DFT results

r2SCAN+rVV10 gives Sb<sub>2</sub>Te<sub>2</sub>ThY (P4mm) a net magnetization of 0.00 μB/atom. DD-r2SCANH with spin-orbit coupling predicts that C<sub>4</sub>CdMgN<sub>4</sub>S<sub>4</sub> (Pc) has a calculated energy gap of 6.98 eV.